Calculated properties

When Cs-I (structure optimized with r2SCAN) is calculated with r2SCAN + Boltzmann transport with a constant mean free path (remark: not checked against measurements), the three-axis-averaged transverse orbital Δρ/ρ(0) at Bℓ = 100 T nm (ℓ the mean free path) is 0.010 %, the three-axis-averaged transverse orbital Δρ/ρ(0) at Bℓ = 1000 T nm (ℓ the mean free path) is 0.35 %, the ordinary (orbital) longitudinal magnetoresistance averaged over three axes at a field–mean-free-path product of 100 T nm is 0.007 % and the ordinary (orbital) longitudinal magnetoresistance averaged over three axes at a field–mean-free-path product of 1000 T nm is 0.23 %.
We ran PBEsol + Boltzmann transport with a constant mean free path on LuNi2Al3 in P6/mmm, #191 (structure optimized with r2SCAN) (remark: not checked against measurements) and found that its three-axis-averaged transverse orbital Δρ/ρ(0) at Bℓ = 100 T nm (ℓ the mean free path) is 6.0 %, its three-axis-averaged transverse orbital Δρ/ρ(0) at Bℓ = 1000 T nm (ℓ the mean free path) is 99 %, its ordinary (orbital) longitudinal magnetoresistance averaged over three axes at a field–mean-free-path product of 100 T nm is 2.7 % and its ordinary (orbital) longitudinal magnetoresistance averaged over three axes at a field–mean-free-path product of 1000 T nm is 32 %.
We ran LAK + Boltzmann transport with a constant mean free path on MoPt2-type WPt2 (structure optimized with r2SCAN, axes chosen so that c > b > a) (remark: not checked against measurements) and found that its three-axis-averaged transverse orbital Δρ/ρ(0) at Bℓ = 100 T nm (ℓ the mean free path) is 0.60 %, its three-axis-averaged transverse orbital Δρ/ρ(0) at Bℓ = 1000 T nm (ℓ the mean free path) is 25 %, its ordinary (orbital) longitudinal magnetoresistance averaged over three axes at a field–mean-free-path product of 100 T nm is 0.36 % and its ordinary (orbital) longitudinal magnetoresistance averaged over three axes at a field–mean-free-path product of 1000 T nm is 13 %.
We ran LAK + Boltzmann transport with a constant mean free path on Ti2AlC MAX phase in P63/mmc (r2SCAN structure) (remark: not checked against measurements) and found that its three-axis-averaged transverse orbital Δρ/ρ(0) at Bℓ = 100 T nm (ℓ the mean free path) is 1.1 %, its three-axis-averaged transverse orbital Δρ/ρ(0) at Bℓ = 1000 T nm (ℓ the mean free path) is 32 %, its ordinary (orbital) longitudinal magnetoresistance averaged over three axes at a field–mean-free-path product of 100 T nm is 0.36 % and its ordinary (orbital) longitudinal magnetoresistance averaged over three axes at a field–mean-free-path product of 1000 T nm is 6.5 %.
We ran PBEsol + Boltzmann transport with a constant mean free path on TaH2 in Fm-3m, #225 (structure optimized with r2SCAN) (remark: not checked against measurements) and found that its three-axis-averaged transverse orbital Δρ/ρ(0) at Bℓ = 100 T nm (ℓ the mean free path) is 0.44 %, its three-axis-averaged transverse orbital Δρ/ρ(0) at Bℓ = 1000 T nm (ℓ the mean free path) is 17 %, its ordinary (orbital) longitudinal magnetoresistance averaged over three axes at a field–mean-free-path product of 100 T nm is 0.10 % and its ordinary (orbital) longitudinal magnetoresistance averaged over three axes at a field–mean-free-path product of 1000 T nm is 3.9 %.
We ran HSE06 + Boltzmann transport with a constant mean free path on Mo2As3 in C2/m (r2SCAN structure, axes b < c < a) (remark: not checked against measurements) and found that its three-axis-averaged transverse orbital Δρ/ρ(0) at Bℓ = 100 T nm (ℓ the mean free path) is 2.4 %, its three-axis-averaged transverse orbital Δρ/ρ(0) at Bℓ = 1000 T nm (ℓ the mean free path) is 76 %, its ordinary (orbital) longitudinal magnetoresistance averaged over three axes at a field–mean-free-path product of 100 T nm is 0.95 % and its ordinary (orbital) longitudinal magnetoresistance averaged over three axes at a field–mean-free-path product of 1000 T nm is 21 %.
When HfAuGa in P-6m2, #187 (structure optimized with r2SCAN) is calculated with LAK + Boltzmann transport with a constant mean free path (remark: not checked against measurements), the three-axis-averaged transverse orbital Δρ/ρ(0) at Bℓ = 100 T nm (ℓ the mean free path) is 0.80 %, the three-axis-averaged transverse orbital Δρ/ρ(0) at Bℓ = 1000 T nm (ℓ the mean free path) is 43 %, the ordinary (orbital) longitudinal magnetoresistance averaged over three axes at a field–mean-free-path product of 100 T nm is 0.32 % and the ordinary (orbital) longitudinal magnetoresistance averaged over three axes at a field–mean-free-path product of 1000 T nm is 12 %.
When SrPd5 in P6/mmm, #191 (structure optimized with r2SCAN) is calculated with r2SCAN + Boltzmann transport with a constant mean free path (remark: not checked against measurements), the three-axis-averaged transverse orbital Δρ/ρ(0) at Bℓ = 100 T nm (ℓ the mean free path) is 2.2 %, the three-axis-averaged transverse orbital Δρ/ρ(0) at Bℓ = 1000 T nm (ℓ the mean free path) is 45 %, the ordinary (orbital) longitudinal magnetoresistance averaged over three axes at a field–mean-free-path product of 100 T nm is 1.1 % and the ordinary (orbital) longitudinal magnetoresistance averaged over three axes at a field–mean-free-path product of 1000 T nm is 18 %.
We ran LAK + Boltzmann transport with a constant mean free path on Nb2SnC MAX phase (structure optimized with r2SCAN) (remark: not checked against measurements) and found that its three-axis-averaged transverse orbital Δρ/ρ(0) at Bℓ = 100 T nm (ℓ the mean free path) is 0.65 %, its three-axis-averaged transverse orbital Δρ/ρ(0) at Bℓ = 1000 T nm (ℓ the mean free path) is 23 %, its ordinary (orbital) longitudinal magnetoresistance averaged over three axes at a field–mean-free-path product of 100 T nm is 0.22 % and its ordinary (orbital) longitudinal magnetoresistance averaged over three axes at a field–mean-free-path product of 1000 T nm is 6.3 %.
We ran LAK + Boltzmann transport with a constant mean free path on o-ZrRuP (after r2SCAN structural relaxation, unit cell with b < a < c) (remark: not checked against measurements) and found that its three-axis-averaged transverse orbital Δρ/ρ(0) at Bℓ = 100 T nm (ℓ the mean free path) is 0.73 %, its three-axis-averaged transverse orbital Δρ/ρ(0) at Bℓ = 1000 T nm (ℓ the mean free path) is 30 %, its ordinary (orbital) longitudinal magnetoresistance averaged over three axes at a field–mean-free-path product of 100 T nm is 0.49 % and its ordinary (orbital) longitudinal magnetoresistance averaged over three axes at a field–mean-free-path product of 1000 T nm is 18 %.
When BaPtCd2 in Cmcm, #63 (r²SCAN geometry, a < c < b setting) is calculated with HSE06 + Boltzmann transport with a constant mean free path (remark: not checked against measurements), the three-axis-averaged transverse orbital Δρ/ρ(0) at Bℓ = 100 T nm (ℓ the mean free path) is 3.1 %, the three-axis-averaged transverse orbital Δρ/ρ(0) at Bℓ = 1000 T nm (ℓ the mean free path) is 73 %, the ordinary (orbital) longitudinal magnetoresistance averaged over three axes at a field–mean-free-path product of 100 T nm is 1.7 % and the ordinary (orbital) longitudinal magnetoresistance averaged over three axes at a field–mean-free-path product of 1000 T nm is 25 %.
We ran PBEsol + Boltzmann transport with a constant mean free path on SrGaSn in P6_3/mmc, #194 (structure optimized with r2SCAN) (remark: not checked against measurements) and found that its three-axis-averaged transverse orbital Δρ/ρ(0) at Bℓ = 100 T nm (ℓ the mean free path) is 1.6 %, its three-axis-averaged transverse orbital Δρ/ρ(0) at Bℓ = 1000 T nm (ℓ the mean free path) is 62 %, its ordinary (orbital) longitudinal magnetoresistance averaged over three axes at a field–mean-free-path product of 100 T nm is 0.27 % and its ordinary (orbital) longitudinal magnetoresistance averaged over three axes at a field–mean-free-path product of 1000 T nm is 7.4 %.
We ran PBEsol + Boltzmann transport with a constant mean free path on ZrNi2Si2 in I4/mmm, #139 (structure optimized with r2SCAN) (remark: not checked against measurements) and found that its three-axis-averaged transverse orbital Δρ/ρ(0) at Bℓ = 100 T nm (ℓ the mean free path) is 0.74 %, its three-axis-averaged transverse orbital Δρ/ρ(0) at Bℓ = 1000 T nm (ℓ the mean free path) is 25 %, its ordinary (orbital) longitudinal magnetoresistance averaged over three axes at a field–mean-free-path product of 100 T nm is 0.36 % and its ordinary (orbital) longitudinal magnetoresistance averaged over three axes at a field–mean-free-path product of 1000 T nm is 16 %.
When Li2ZnSi in P6_3/mmc, #194 (structure optimized with r2SCAN) is calculated with HSE06 + Boltzmann transport with a constant mean free path (remark: not checked against measurements), the three-axis-averaged transverse orbital Δρ/ρ(0) at Bℓ = 100 T nm (ℓ the mean free path) is 2.6 %, the three-axis-averaged transverse orbital Δρ/ρ(0) at Bℓ = 1000 T nm (ℓ the mean free path) is 60 %, the ordinary (orbital) longitudinal magnetoresistance averaged over three axes at a field–mean-free-path product of 100 T nm is 0.22 % and the ordinary (orbital) longitudinal magnetoresistance averaged over three axes at a field–mean-free-path product of 1000 T nm is 3.3 %.
When ZrTe in P-6m2, #187 (structure optimized with r2SCAN) is calculated with LAK + Boltzmann transport with a constant mean free path (remark: not checked against measurements; its Fermi surface is small, so slight doping could change this greatly), the three-axis-averaged transverse orbital Δρ/ρ(0) at Bℓ = 100 T nm (ℓ the mean free path) is 2.8 %, the three-axis-averaged transverse orbital Δρ/ρ(0) at Bℓ = 1000 T nm (ℓ the mean free path) is 130 %, the ordinary (orbital) longitudinal magnetoresistance averaged over three axes at a field–mean-free-path product of 100 T nm is 0.57 % and the ordinary (orbital) longitudinal magnetoresistance averaged over three axes at a field–mean-free-path product of 1000 T nm is 6.1 %.
We ran LAK + Boltzmann transport with a constant mean free path on TlMo6Se8 in R-3 (r2SCAN structure) (remark: not checked against measurements) and found that its three-axis-averaged transverse orbital Δρ/ρ(0) at Bℓ = 100 T nm (ℓ the mean free path) is 1.6 %, its three-axis-averaged transverse orbital Δρ/ρ(0) at Bℓ = 1000 T nm (ℓ the mean free path) is 43 %, its ordinary (orbital) longitudinal magnetoresistance averaged over three axes at a field–mean-free-path product of 100 T nm is 0.65 % and its ordinary (orbital) longitudinal magnetoresistance averaged over three axes at a field–mean-free-path product of 1000 T nm is 16 %.
We ran LAK + Boltzmann transport with a constant mean free path on YCoSi2 in Cmcm, #63 (after r2SCAN structural relaxation, unit cell with c < a < b) (remark: not checked against measurements) and found that its three-axis-averaged transverse orbital Δρ/ρ(0) at Bℓ = 100 T nm (ℓ the mean free path) is 1.3 %, its three-axis-averaged transverse orbital Δρ/ρ(0) at Bℓ = 1000 T nm (ℓ the mean free path) is 36 %, its ordinary (orbital) longitudinal magnetoresistance averaged over three axes at a field–mean-free-path product of 100 T nm is 0.62 % and its ordinary (orbital) longitudinal magnetoresistance averaged over three axes at a field–mean-free-path product of 1000 T nm is 15 %.
When LaTe3 in Cmcm (r2SCAN structure, axes a < c < b) is calculated with LAK + Boltzmann transport with a constant mean free path (remark: not checked against measurements; without dispersion, so weakly bound layers or chains may lie too far apart), the three-axis-averaged transverse orbital Δρ/ρ(0) at Bℓ = 100 T nm (ℓ the mean free path) is 2.3 %, the three-axis-averaged transverse orbital Δρ/ρ(0) at Bℓ = 1000 T nm (ℓ the mean free path) is 95 %, the ordinary (orbital) longitudinal magnetoresistance averaged over three axes at a field–mean-free-path product of 100 T nm is 0.51 % and the ordinary (orbital) longitudinal magnetoresistance averaged over three axes at a field–mean-free-path product of 1000 T nm is 17 %.
We ran LAK + Boltzmann transport with a constant mean free path on epsilon-NiIn in P6/mmm (r2SCAN structure) (remark: not checked against measurements) and found that its three-axis-averaged transverse orbital Δρ/ρ(0) at Bℓ = 100 T nm (ℓ the mean free path) is 0.62 %, its three-axis-averaged transverse orbital Δρ/ρ(0) at Bℓ = 1000 T nm (ℓ the mean free path) is 20 %, its ordinary (orbital) longitudinal magnetoresistance averaged over three axes at a field–mean-free-path product of 100 T nm is 0.31 % and its ordinary (orbital) longitudinal magnetoresistance averaged over three axes at a field–mean-free-path product of 1000 T nm is 9.4 %.
We ran r2SCAN + SOC + Boltzmann transport with a constant mean free path on PtIn in C2/m (r2SCAN structure, axes b < c < a) (remark: not checked against measurements) and found that its three-axis-averaged transverse orbital Δρ/ρ(0) at Bℓ = 100 T nm (ℓ the mean free path) is 1.8 %, its three-axis-averaged transverse orbital Δρ/ρ(0) at Bℓ = 1000 T nm (ℓ the mean free path) is 53 %, its ordinary (orbital) longitudinal magnetoresistance averaged over three axes at a field–mean-free-path product of 100 T nm is 1.1 % and its ordinary (orbital) longitudinal magnetoresistance averaged over three axes at a field–mean-free-path product of 1000 T nm is 28 %.
When LaZnGa in P6_3/mmc, #194 (structure optimized with r2SCAN) is calculated with HSE06 + Boltzmann transport with a constant mean free path (remark: not checked against measurements), the three-axis-averaged transverse orbital Δρ/ρ(0) at Bℓ = 100 T nm (ℓ the mean free path) is 2.0 %, the three-axis-averaged transverse orbital Δρ/ρ(0) at Bℓ = 1000 T nm (ℓ the mean free path) is 71 %, the ordinary (orbital) longitudinal magnetoresistance averaged over three axes at a field–mean-free-path product of 100 T nm is 0.64 % and the ordinary (orbital) longitudinal magnetoresistance averaged over three axes at a field–mean-free-path product of 1000 T nm is 12 %.
We ran LAK + Boltzmann transport with a constant mean free path on NbRh3 in P6_3/mmc, #194 (structure optimized with r2SCAN) (remark: not checked against measurements) and found that its three-axis-averaged transverse orbital Δρ/ρ(0) at Bℓ = 100 T nm (ℓ the mean free path) is 2.2 %, its three-axis-averaged transverse orbital Δρ/ρ(0) at Bℓ = 1000 T nm (ℓ the mean free path) is 35 %, its ordinary (orbital) longitudinal magnetoresistance averaged over three axes at a field–mean-free-path product of 100 T nm is 0.44 % and its ordinary (orbital) longitudinal magnetoresistance averaged over three axes at a field–mean-free-path product of 1000 T nm is 5.6 %.
We ran r2SCAN + Boltzmann transport with a constant mean free path on TaBe3 in R-3m, #166 (structure optimized with r2SCAN) (remark: not checked against measurements) and found that its three-axis-averaged transverse orbital Δρ/ρ(0) at Bℓ = 100 T nm (ℓ the mean free path) is 1.8 %, its three-axis-averaged transverse orbital Δρ/ρ(0) at Bℓ = 1000 T nm (ℓ the mean free path) is 53 %, its ordinary (orbital) longitudinal magnetoresistance averaged over three axes at a field–mean-free-path product of 100 T nm is 1.0 % and its ordinary (orbital) longitudinal magnetoresistance averaged over three axes at a field–mean-free-path product of 1000 T nm is 26 %.
When YAuIn in P-62m, #189 (structure optimized with r2SCAN) is calculated with r2SCAN + Boltzmann transport with a constant mean free path (remark: not checked against measurements), the three-axis-averaged transverse orbital Δρ/ρ(0) at Bℓ = 100 T nm (ℓ the mean free path) is 1.1 %, the three-axis-averaged transverse orbital Δρ/ρ(0) at Bℓ = 1000 T nm (ℓ the mean free path) is 34 %, the ordinary (orbital) longitudinal magnetoresistance averaged over three axes at a field–mean-free-path product of 100 T nm is 0.52 % and the ordinary (orbital) longitudinal magnetoresistance averaged over three axes at a field–mean-free-path product of 1000 T nm is 12 %.